Computed values

When CoNiSi2 in Pmc21 (-1% biaxial strain in the (001) plane) is calculated with DFT (r2SCAN), the mean atomic volume is 12 A^3/atom.